[DFT-PBEsol] AgPt₃Y₂Ge₄ in P-4m2, neutral Pt vacancy (V_Pt) (4-fold site), 30-atom supercell: N(E) within ~0.4 eV of E_F = 0.417 states/eV per atom
[mBEEF] Sc₂AsSe in P6₃/mmc: N(E) within ~0.4 eV of E_F = 0.428 states/eV per atom
[SG4] SnGaAg₁₄ in Amm2: N(E) within ~0.4 eV of E_F = 0.287 states/eV per atom
[rMS-RPBEl] CsCl-type iron monosilicide: N(E) within ~0.4 eV of E_F = 0.435 states/eV per atom